With LAK on r2SCAN geometries, we obtain for an O atom (neighbours Ga at 1.81 Å (which has 4 O), Zn at 1.93 Å (4 O), Zn at 1.98 Å (5 O); 3.11 Å from the defect) at an O vacancy holding one H (charge -1; as H on metal; the missing O was bonded to 2 Ga and 1 Zn; nearest metals Zn at 1.7 Å, Ga at 1.9 Å, Zn at 2.5 Å, Zn at 3.0 Å and Ga at 3.1 Å) in amorphous GaZnO_x (Ga/Zn = 1/1) (remark: such values missed their lab check; a learned potential made the glass; metals trap two of the electrons; includes a lasting rearrangement of the glass) a quadrupole coupling C_Q of ¹⁷O of 3.88 MHz and a field-gradient asymmetry η of 0.49. With r2SCAN, we obtain for BeTe (beryllium telluride) in F$\bar{4}$3m ([110] tensile deformation with full transverse and shear relaxation) a true tensile stress (at 1% tensile strain) of 1.04 GPa, a true tensile stress (at 2.5% tensile strain) of 2.48 GPa, a true tensile stress (at 5% tensile strain) of 4.59 GPa, a true tensile stress (at 7.5% tensile strain) of 6.38 GPa, a true tensile stress (at 10% tensile strain) of 7.87 GPa and a true tensile stress (at 12.5% tensile strain) of 9.09 GPa. With r2SCAN molecular dynamics, we obtain for the recoil ejection of CuO from the surface of clean Cu(111) + 1.5 O/nm² (kick along the outward normal to the group CuO as a whole with ligands that it shared with its neighbours, which has 9 Cu-Cu and 2 O-Cu bonds to the surface and whose Cu lies 1.09 Å below the highest atom, 0.66 nm² cell at 0 K) (remark: not checked against measurements) an outward kinetic energy left to the CuO once it has escaped (estimated after a recoil of 7.744 eV) of 0.07 eV, an outward kinetic energy left to the CuO once it has escaped (estimated after a recoil of 8.047 eV) of 0.37 eV, an outward kinetic energy left to the CuO once it has escaped (estimated after a recoil of 8.69 eV) of 0.81 eV and an outward kinetic energy left to the CuO once it has escaped (estimated after a recoil of 9.168 eV) of 0.55 eV. With optB86b-vdW on r2SCAN geometries, we obtain for rhenium diffusion via vacancies in IrSi (iridium monosilicide) in Pnma (Ir-site species + V_Ir pair, cell setting with b < a < c) (remark: not checked against measurements; activation energies built on it missed their lab check) a migration barrier (along [010]) of 2.75 eV, a upper bound on the migration barrier (in all three dimensions) of 2.84 eV and a top of the highest hop in which the guest moves (above the lowest guest-vacancy pair) of 2.82 eV. With r2SCAN, we obtain for Ge on Zr's site next to Sc on Zr's site in monoclinic ZrO2 in P21/c (charge -1) (remark: such values missed their lab check, which had only other elements) an initial-state Zr 3d binding-energy shift from the perfect crystal (one atom 3.0 Å from the defect's centre) of -0.34 eV, an initial-state Zr 3d binding-energy shift from the perfect crystal (one atom 4.0 Å from the defect's centre) of -0.35 eV and an initial-state Zr 3d binding-energy shift from the perfect crystal (one atom 4.3 Å from the defect's centre) of -0.18 eV. With HSE06 on r2SCAN geometries, we obtain for an O atom (bonded to 2 Ga and 1 Zn; 2.99 Å from the defect) at interstitial H (charge -1; as H on metal; nearest metals Zn at 1.7 Å, Zn at 1.8 Å, Ga at 3.1 Å, Zn at 3.1 Å and Ga at 3.2 Å) in amorphous In-Ga-Zn-O (In:Ga:Zn = 3:2:1) (remark: such values missed their lab check; a learned potential made the glass; usually not the lowest form at this charge) a quadrupole coupling C_Q of ¹⁷O of 6.25 MHz. With r2SCAN, we obtain for Cd on Zn's site at the Zn core of the 30° Shockley partial in ZnTe in F-43m (Burgers vector 1/6⟨112⟩, line along ⟨110⟩, glide plane (111), core structure: glide set, unreconstructed, one defect per 17.3 Å of line) (remark: this method missed its lab check in Si) a binding energy to the dislocation (positive if they attract, charge 0) of 0.11 eV. With rev-vdW-DF2 on r2SCAN+rVV10 geometries, we obtain for the reaction Si-H + NH3 → Si-NH2 + H2 of one molecule with one Si-H bond in silicon-rich hydrogenated amorphous silicon nitride (SiN:H) with 13% H (modelled as Si52N56H16) (lowest found in a search over such bonds) (remark: the same calculation in r2SCAN+rVV10 missed its lab check on reaction energies; the glass is a bond-switching model) a reaction energy (from the free gas and the empty glass, with the by-product removed to the gas, negative if favourable) of -0.81 eV. Calculations on the gas-phase TS connecting VOCl3 + (CH3)2NNH2 with VO(CH3N(CH3)NH)Cl2 + HCl by protolysis (singlet path) with ωB97X-D3(BJ) yield a H-Cl distance (forming bond) of 1.70 Å and a H-Cl Mayer bond order (forming bond) of 0.45. Calculations on a Ga atom (bonded to 4 O; 3.96 Å from the defect) at an O vacancy (charge +2; the missing O was bonded to 3 Ga; nearest metals Ga at 2.2 Å, Ga at 2.5 Å, Ga at 2.5 Å, Ga at 3.0 Å and Ga at 3.6 Å) in amorphous-phase Ga$_{2}$O$_{3}$ with r2SCAN (remark: not checked against measurements; a learned potential made the glass; without the cell's charged background, about 0.2 eV higher per unit of positive charge; with the core hole its sign may differ) yield an initial-state Ga 1s binding-energy shift (relative to its element's mean in the defect-free film) of 0.04 eV and an initial-state Ga 1s binding-energy shift (relative to the same atom without the defect) of -0.08 eV. With HSE06-D3(BJ)//r2SCAN+rVV10, we obtain for the reaction NH2* + H* → NH* + H2(g) (elimination from an adsorbed fragment; the group's H leaves with the other site's H) at two bonded surface atoms (Al-NH2 and N-H) on otherwise unpassivated AlN(10$\bar{1}$0) surface (in-plane supercell area 1.23 nm²) (remark: not checked against measurements; other bonds change too; the initial surface has a lower form; the path's product lies well above the lowest; the surface rearranged as it relaxed) a reaction energy (to the separated products) of 4.55 eV and a reaction energy (to the adsorbed products, before desorption) of 4.39 eV. With ωB97M-V/SMD//B3LYP-D4 with 12 explicit outer waters, we obtain for [TiO(C$_{2}$H$_{3}$NO$_{2}$)(OH)$_{2}$]2- in aqueous media (square pyramidal, singlet, ligand bound by 1 O on N and 1 carbonyl O; ligand, in any protonation state: acetohydroxamate) a total intrinsic atomic orbital charge on the outer waters of -0.65 e. With PBE0-D3(BJ)//ωB97X-D3(BJ), we obtain for an intermediate of the gas-phase ligand exchange Rh(MeCp)(chd) + AlCl3 → Rh(chd)Cl + Al(MeCp)Cl2 (singlet, with both the old and the new bonds; chd: 1,3-cyclohexadiene) (remark: not checked against measurements) an enthalpy at 298 K relative to the separated reactants of -45.4 kJ/mol. With HSE06 on r2SCAN geometries, we obtain for an O atom (bonded to 4 Zn at 1.90 to 1.98 Å) in amorphous GaZnO_x (Ga/Zn = 1/2) (quenched, defect-free, sample ID 7) (remark: such values missed their lab check; a learned potential made the glass) a quadrupole coupling C_Q of ¹⁷O of 1.88 MHz. Calculations on Co migration by the vacancy mechanism in TiSi2 in Cmcm (on Ti's site, paired with a vacancy of Ti, axes a < c < b) with r2SCAN (remark: not checked against measurements; an upper bound; a lower path may be missing; activation energies built on it missed their lab check) yield a migration barrier (along [100]) of 4.08 eV, a upper bound on the migration barrier (within the (010) plane) of 4.45 eV, a upper bound on the migration barrier (in all three dimensions) of 6.01 eV and a top of the highest hop in which the guest moves (above the lowest guest-vacancy pair) of 2.63 eV. With HSE06, we obtain for a Ga atom (bonded to 1 O at 1.91 Å and 3 N at 1.93 to 1.97 Å; 3.5 Å from the defect's centre; 0.9 Å into the Al0.25Ga0.75N from the interface at the Ga face (0001) of Al0.25Ga0.75N) at interstitial H (charge +1; 0.7 Å into the amorphous Al2O3 from the interface at the Ga face (0001) of Al0.25Ga0.75N) in a stack of Al2O3 on Al0.25Ga0.75N(0001) (remark: one small model of the interface; the glass has partly ordered; a bond of the stack has broken) an intrinsic-atomic-orbital (IAO) charge of Ga (ground state) of 0.94 e. Calculations on a Zn atom (bonded to 4 O; 3.38 Å from the defect) at an O vacancy with two H 3.4 and 5.8 Å away (charge +2; as one H on metal and a hydroxyl; the missing O was bonded to 2 Ga and 1 Zn; the metals nearest to the vacant site are Ga at 1.7 Å, Ga at 2.0 Å, Zn at 2.2 Å, Ga at 3.3 Å and Zn at 3.4 Å) in amorphous GaZnO_x (Ga/Zn = 2/1) with LAK on r2SCAN geometries (remark: such values missed their lab check; a learned potential made the glass; includes a lasting rearrangement of the glass) yield a quadrupole coupling C_Q of ⁶⁷Zn of 15.0 MHz. Calculations on a Zn atom (bonded to 4 O; 2.34 Å from the defect) at interstitial H (charge +1; as a hydroxyl; nearest metals Ga at 2.2 Å, Zn at 2.3 Å, Zn at 2.3 Å, Zn at 2.7 Å and Zn at 2.8 Å) in amorphous In-Ga-Zn-O (In:Ga:Zn = 1:3:6) with LAK on r2SCAN geometries (remark: such values missed their lab check; a learned potential made the glass; includes a lasting rearrangement of the glass) yield a quadrupole coupling C_Q of ⁶⁷Zn of -15.6 MHz. With rev-vdW-DF2, we obtain for CH$_{3}$CH$_{2}$O on F-precovered Rh(111) (9.9 F/nm²) (slab cell with a surface area of 1.01 nm²) (remark: this method missed its lab check on clean surfaces) a formation energy (against CH4(g), H2O(g) and H2(g)) of 1.12 eV and a change in adsorption energy from the clean surface (positive if weaker) of -0.07 eV. With rev-vdW-DF2, we obtain for B adatoms on the ferromagnetic Ni(111) face (boron coverage of 2.1 nm⁻², most stable position) a height of B above the clean surface's top atoms of 1.14 Å, a distance from B to the nearest Ni of 1.86 Å, a Bader charge of B of 0.15 e and a change in the slab's magnetic moment of -1.5 μB. Calculations on the reaction HF(g) → HF(surface, split or whole) on HF-covered hexagonal La$_{2}$O$_{3}$(0001) (7.5 HF per nm², starting from the bare surface) (1.20 nm² slab cell) with HSE06//r2SCAN+rVV10 (remark: not checked against measurements; a rebuilt layer, which a real surface needn't reach) yield a mean reaction energy (from zero up to this coverage) of -2.49 eV and a mean reaction energy (from 5.8 per nm² up to this coverage) of -2.59 eV. With RPBE, we obtain for Co diffusion along the coincidence interface of Cu(001) with TiN(001) (matched at 13:9 surface cells, rotated by 33.7°, TiN strained by 1.5% and 1.5%) (remark: the same calculation in r2SCAN missed its lab check; an idealized interface) an energy of the substitutional Co above the most stable state of Co there of 0.00 eV and an energy of the pair of substitutional Co and a vacancy on Cu sites above the most stable state of Co there of 0.37 eV. With HSE06, we obtain for bismuth at the aluminum position in α-Al2O3 (charge -1, spin 1/2, about C3 symmetry, nucleus: Bi with 3 O at 2.14 Å, part of the defect and with the most spin) a net spin on the atom (in its Voronoi cell) of 0.490 electrons, a net s spin on the atom (in its PAW sphere) of 0.007 electrons, a net p spin on the atom (in its PAW sphere) of 0.452 electrons and a net d spin on the atom (in its PAW sphere) of 0.008 electrons. Calculations on the reaction Ge-Se + H2O → Ge-OH + H-Se of one molecule with one Ge-Se bond in vitreous GeSe$_{2}$ (at one typical 2.36 Å bond of the attacked GeSe4 unit, leaving Se shared by 2 Ge with a bond angle of 95°, product-state values) with r2SCAN+rVV10 (remark: a learned potential made the glass; other bonds change too) yield a Bader charge of the attacked Ge of 1.36 e, a Bader charge of the leaving Se of -0.19 e, a Bader charge of the molecule's O of -1.22 e and a Bader charge of the transferred H of -0.02 e.